Calculations on a Ga_{Al} center (site 2 of 2) in Zn₃Al₂Sn₃N₈ (P4̄) (1 out of 4) with r²SCAN yield an energy of substitution of 1.95 eV. With r2SCAN+D3(BJ)-ATM, we obtain for Sr substituting for Ba in BaPo (Fm-3m) (1 in 16) an energy of substitution of 0.28 eV. With HSE06, we obtain for a Tl_{In} center in La₂Ir₄InGa₃ (P4̄m2) (1 out of 4) an energy of substitution of 0.98 eV. With r²SCAN, we obtain for an In_{Mg} center (next to 4 Mg and 4 Zr) in Mg₂ZrRh (F4̄3m) (1 out of 16) an energy of substitution of -0.71 eV. Calculations on Nb substituting for Pt (site 3 of 3) in Pt3Al (P4/mbm) (1 in 24) with r2SCAN+rVV10 yield an energy of substitution of -0.86 eV. With PET-OMat-S (machine-learned potential), we obtain for a N_{S} center (next to 3 Ta) in TaSn₂S₂Se₄ (P3m1) (1 out of 8) (remark: doubtful: it includes the strain energy of another functional's geometry) an energy of substitution of 0.37 eV. Calculations on an As_{Se} center in BaAg₂SiSe₂Te₂ (C2) (1 out of 8) with SCAN+rVV10 (remark: doubtful: it includes the strain energy of another functional's geometry) yield an energy of substitution of 1.40 eV. Calculations on a Nb_{W} center in ZnWF₆ (R3̄) (1 out of 4) with OFR2 (remark: doubtful: it includes the strain energy of another functional's geometry) yield an energy of substitution of -3.91 eV. With GAM, we obtain for Hf substituting for Sr in SrZrO3 (Pnma) (1 in 8) (remark: doubtful: it includes the strain energy of another functional's geometry) an energy of substitution of 4.46 eV. With r²SCAN, we obtain for Co substituting for Te (site 2 of 5) in Ga7Te10 (R32) (1 in 20) an energy of substitution of 2.17 eV. With HSE06, we obtain for a Cl_{P} center in TiPt₅P (P4/mmm) (1 out of 4) an energy of substitution of 4.43 eV. Calculations on a Bi_{Te} center in Pb₂CdSeTe₂ (P3̄m1) (1 out of 8) with r2SCAN-L (remark: doubtful: it includes the strain energy of another functional's geometry) yield an energy of substitution of 1.76 eV.